SiMe2(NMe2)2 adsorbed on Ru(0001), with a full layer of H in fcc hollows, coverage 0.99 × 10¹⁴ cm⁻², molecular state by r2SCAN+rVV10 (remark: at best metastable, as a reacted form is lower in r2SCAN+rVV10) → shortest nonbonded N···Ru distance between adsorbate N and surface Ru 3.46 Å, largest change in d(Si–N) from the free to the adsorbed molecule 0.031 Å, largest change in d(C–N) from the free to the adsorbed molecule 0.015 Å, largest change in d(C–H) from the free to the adsorbed molecule 0.014 Å